In experiments on KO3I (P21/m), the formation enthalpy is -508.2 kJ/mol, or -1.053 eV/atom (monoclinic, 298 K). KO₃I in P2₁/m was studied in WC (remark: doubtful: it includes the strain energy of another functional's geometry), where its E_form equals -1.00 eV/atom.
Within r²SCAN, ScBa₂O₄ in I4/mmm is found to have an E_form of -3.00 eV/atom.
CuGe₃As₄ in Pmn2₁ was studied in GGA-PBEsol, where its E_form equals 0.04 eV/atom.
Within r²SCAN, CuRh₅Y₆ in Cmmm is found to have an E_form of -0.78 eV/atom.
ordered MoSe₀.₇₅Te₁.₂₅ in Cm was studied in LDA (remark: doubtful: it includes the strain energy of another functional's geometry), where its E_form equals -0.43 eV/atom.
Within PET-OMAD-S (machine-learned potential), CuAu₂Ta in P4mm is found to have an E_form of -0.04 eV/atom.
Within rMS-RPBEl, Sn₂Ca in R3̄m (remark: doubtful: it includes the strain energy of another functional's geometry) is found to have an E_form of -0.46 eV/atom.
Within vdW-DF-cx, La4In2O in I4/mmm (remark: doubtful: it includes the strain energy of another functional's geometry) is found to have an E_form of -1.12 eV/atom.